Calculations on strontium tin selenide (SrSn₂Se₅) in P2₁/m with DFT (r2SCAN) yield a formation enthalpy of -0.8 eV atom⁻¹.